{"compound": "orthorhombic Rb2RuONBr5", "space_group": "Pnma", "method": "r2SCAN+rVV10", "average volume per atom [Å3/atom]": 27.7}
{"compound": "monoclinic HgGa4As4S(30-2) surface", "space_group": "Cm", "system": "against: water", "method": "band alignment (HSE06, as a correction to r2SCAN+rVV10)", "remark": "a learned potential puts a cut that couldn't be used 0.06 J/m² lower", "HSE06 driving force for photocatalytic H₂ evolution at pH 7 [eV]": -0.23, "E(O₂/H₂O) − EV (HSE06, pH 7) [eV]": 0.19, "HSE06 limiting driving force for water splitting at pH 7 on the most stable surface [eV]": -0.23}
{"compound": "cubic Rh3PtH(111) surface", "space_group": "Pm-3m", "method": "the study of adsorption in the RPA (on RPBE's orbitals and structures)", "RPA energy of atop CO relative to its most stable non-atop site [eV]": -0.28}
{"compound": "tetragonal RbCuSn3(001) surface", "space_group": "I4mm", "method": "RPBE", "remark": "on the Cu side of (001), C next to Cu, O to Cu and Sn, at a higher saddle than the lowest, with the bond at 1.38 Å", "DFT-RPBE transition state energy for dissociative chemisorption of CO2 [eV]": 1.72}
{"compound": "trigonal Mg3Si2O5(OH)4", "space_group": "P31m", "method": "r2SCAN+rVV10", "elastic shear modulus [GPa]": 36, "E [GPa]": 93, "experiment": "Mg3Si2O5(OH)4 (chrysotile): Young's modulus 160 GPa (asbestos fibres, tensile, along fibre axis)"}
{"compound": "Ag16Cd7PdGe8Te8Se24", "space_group": "Cm", "method": "HSE06", "calculated band gap [eV]": 0.37}
{"compound": "tetragonal Ba3Ta2S7", "space_group": "I4/mmm", "method": "r2SCAN+rVV10", "net spin moment [μB/atom]": 0.00}
{"compound": "tetragonal FeAl5(100) surface", "space_group": "I4/mcm", "method": "r²SCAN", "vacuum work function [eV]": 4.36}